DFT results

[LAK on r2SCAN geometries] amorphous Ga-Zn oxide (Ga:Zn = 5:1), Ga atom (neighbours O at 1.87, 1.93, 1.96 and 2.05 Å; H at 1.63 Å; nearest metal Ga at 2.88 Å; 1.63 Å from the defect) at an O vacancy with one H 2.1 Å away (charge -1; as H on metal; the missing O was bonded to 3 Ga; the metals nearest to the vacant site are Ga at 1.5 Å, Ga at 1.7 Å, Ga at 2.5 Å, Ga at 3.5 Å and Zn at 3.5 Å) (remark: such values missed their lab check; a learned potential made the glass; metals trap two of the electrons): ⁷¹Ga C_Q = 11.6 MHz, asymmetry parameter η of the electric field gradient tensor = 0.83
[r2SCAN with semicore states] a-InGaO (In:Ga = 1:5), Ga atom (bonded to 5 O at 1.90 to 2.03 Å) (the higher in coupling of 2 such), melt-quench model no. 3, without defects (remark: such values missed their lab check; a learned potential made the glass): ⁷¹Ga C_Q = -16.5 MHz
[HSE06 on r2SCAN geometries] amorphous Ga2O3, Ga atom (bonded to 4 O; 3.45 Å from the defect) at an O vacancy with one H 3.0 Å away (charge -1; as H on metal; the missing O was bonded to 3 Ga; the metals nearest to the vacant site are Ga at 1.5 Å, Ga at 1.8 Å, Ga at 2.3 Å, Ga at 3.2 Å and Ga at 3.5 Å) (remark: such values missed their lab check; a learned potential made the glass; metals trap two of the electrons): ⁷¹Ga C_Q = -24.8 MHz